r2SCAN gives Ag3BiS4 [I-42m] a near-Fermi-level density of states (DOS, window half-width ≈ 0.2 eV) of 0.416 states/eV per atom.